Simulation summary

amorphous HfO2 with 6.7 OH per nm², carrying the product of O-H* + Ru(dmpd)2 → O-Ru(dmpd)* + Hdmpd, reaction Ru(dmpd)* + H2 → RuH(dmpd)* + H* (with that H on an atom that held the fragment), 1.19 nm² cell
functional: HSE06-D3(BJ)//r²SCAN+rVV10
remark: not checked against measurements; one patch of a glass that a learned potential made; the precursor's own reaction is doubtful; the product is barely a minimum
reaction energy (from the separated reactants to the adsorbed products): 0.45 eV